Calculated properties

With HISS, we obtain for a (112̄0)-oriented surface of ordered Mg₀.₂Cd₀.₈S₀.₆Se₀.₄ (R3m, rhombohedral) (film 6.3 angstroms in thickness) a conduction band minimum below the vacuum level of 3.56 eV. With mBEEF, we obtain for the (100) surface of Bi2Se3 (P21/m) (14.4 Å film) a conduction band minimum below the vacuum level of 4.62 eV. With r2SCAN+rVV10, we obtain for a (112̄0)-oriented surface of PdSrF₆ (R3̄m, rhombohedral) (film 3.6 angstroms in thickness) a conduction band minimum below the vacuum level of 6.12 eV. Calculations on a (001)-oriented surface of TlCsF₂ (C2/m, monoclinic) (film 5.4 angstroms in thickness) with PBEsol yield a conduction band minimum below the vacuum level of 1.70 eV. Calculations on the (100) surface of Mg5Se4Te (I-4m2) (6.4 Å film) with HSE12s yield a conduction band minimum below the vacuum level of 3.08 eV. Calculations on a (112̄0)-oriented surface of PtTlAsO₆ (P312, trigonal) (film 7.6 angstroms in thickness) with r²SCAN yield a conduction band minimum below the vacuum level of 6.66 eV. With PBEsol, we obtain for a (110)-oriented surface of AgBSe₂ (I4̄2d, tetragonal) (film 10.0 angstroms in thickness) a conduction band minimum below the vacuum level of 3.90 eV. With r²SCAN, we obtain for a (110)-oriented surface of CsHSe (P2₁/m, monoclinic) (film 10.8 angstroms in thickness) a conduction band minimum below the vacuum level of 1.17 eV. Calculations on the (11-20) surface of Ga5NP3As (R3m) (7.5 Å film) with LDA yield a conduction band minimum below the vacuum level of 4.34 eV. With rMS-RPBEl, we obtain for a slab cut parallel to the (110) plane of InP (~10 Å thick, outermost P replaced by As) a conduction band minimum below the vacuum level of 3.80 eV. Calculations on a nanosheet of AsSeCl (P2₁/m, monoclinic) (2L) with HSEsol yield a conduction band minimum below the vacuum level of 4.82 eV. With HSE06, we obtain for a (010)-oriented surface of Cd₂MgS₃ (Cmc2₁, orthorhombic) (film 10.6 angstroms in thickness) a conduction band minimum below the vacuum level of 3.74 eV.